We ran PBE on InGaAsSb in R3m (+2% biaxial strain in the (10-10) plane) (remark: doubtful: it includes the strain energy of another functional's geometry) and found that its strain energy is -4.412 meV/atom.